First-principles data

We ran HISS on LaGd₂Pb₉ (space group P3̄m1) and found that its near-Fermi-level density of states (DOS, window half-width ≈ 0.4 eV) is 0.519 states/eV per atom, its degree of spin polarisation around EF is 3.57 %, its largest local spin magnetic moment μ_spin is 7.210 μB and its mixing enthalpy with respect to Pm3̄m GdPb₃ and Pm3̄m LaPb₃ is -0.915 meV/atom.

We ran LDA on Ti5S4 (space group I4/m) and found that its near-Fermi-level density of states (DOS, window half-width ≈ 0.4 eV) is 0.769 states/eV per atom.